Crystal & Space group & System & Method & Result & experiment \\
\hline
LiCdPO4 & I-4 & - & r²SCAN+rVV10 & ρ 4.48 g/cm3; ΔE vs. competing phases 56 meV/atom; cohesive energy Ec 4.79 eV/atom & - \\
ordered Hf0.5Zr0.5 & Pmma & - & r²SCAN+rVV10 & ρ 9.88 g/cm3; cohesive energy Ec 6.32 eV/atom; N(EF) 0.66 per eV per atom & - \\
SrLuPd2 & Fm-3m & - & r2SCAN & ρ 8.90 g/cm3; ΔE vs. competing phases 160 meV/atom; cohesive energy Ec 4.21 eV/atom; N(EF) 0.47 per eV per atom & - \\
Cs3BN2 & I4/mmm & - & r²SCAN+rVV10 & ρ 4.74 g/cm3; ΔE vs. competing phases 52 meV/atom; cohesive energy Ec 3.57 eV/atom & - \\
CsLi4GaO4 & C2 & - & r2SCAN & ρ 4.10 g/cm3; cohesive energy Ec 4.04 eV/atom & - \\
nickel diselenide & P-3m1 & - & r²SCAN+rVV10 & ρ 6.65 g/cm3; ΔE vs. competing phases 5 meV/atom; cohesive energy Ec 3.78 eV/atom; N(EF) 0.43 per eV per atom & NiSe2 (cubic, Pa-3): density = 6.795 g/cm³ (293 K, X-ray cell volume) \\
Dy2TeO6 & P321 & - & r2SCAN & ρ 7.44 g/cm3; ΔE vs. competing phases 17 meV/atom & - \\
cubic Laves phase LaMg2 & - & - & r2SCAN & ρ 3.68 g/cm3; ΔE vs. competing phases -9 meV/atom; cohesive energy Ec 2.60 eV/atom; N(EF) 0.73 per eV per atom & density = 3.677 g/cm³ \\
NbSiSb & Pnma & - & r2SCAN & ρ 7.30 g/cm3; ΔE vs. competing phases 73 meV/atom; cohesive energy Ec 4.94 eV/atom; N(EF) 0.16 per eV per atom & - \\
Na4BaO3 & C2/m & - & PBEsol & ρ 3.60 g/cm3 & - \\
Zr5Ni2 & Cmmm & spin-unpolarized & r2SCAN & ρ 6.95 g/cm3; cohesive energy Ec 5.57 eV/atom; N(EF) 1.138 per eV per atom & - \\
La2C & R-3m & - & r2SCAN & ρ 5.72 g/cm3; cohesive energy Ec 5.38 eV/atom; N(EF) 0.60 per eV per atom & - \\
SiB6S4 & P-3m1 & - & r2SCAN & ρ 2.13 g/cm3; cohesive energy Ec 5.21 eV/atom & - \\
manganese difluoride & P-3m1 & - & r²SCAN+rVV10 & ρ 4.01 g/cm3; ΔE vs. competing phases 111 meV/atom; cohesive energy Ec 4.54 eV/atom & MnF2 (P42/mnm): cohesive energy = 4.44 eV per atom (heats of formation); MnF2 (tetragonal, P42/mnm): density = 3.93 g/cm³ \\
Rh2HfSn & Fm-3m & - & r2SCAN & ρ 12.43 g/cm3; ΔE vs. competing phases 39 meV/atom; cohesive energy Ec 5.93 eV/atom; N(EF) 0.75 per eV per atom & - \\
strontium tetraborate & Pmn2_1 & - & r2SCAN & ρ 4.01 g/cm3; ΔE vs. competing phases -24 meV/atom; cohesive energy Ec 6.69 eV/atom & density = 4 g/cm³ \\